Simulation summary

| crystal | symmetry | case | method | remark | net magnetic moment μ [μB per atom] |
|---|---|---|---|---|---|
| CoPt2Ni3 | Cm | (010) surface, 5.3 Å film | HSE | doubtful: the cells may differ in a second way, such as a distortion that only some of them made, so their differences needn't come from the stated change | 1.0 |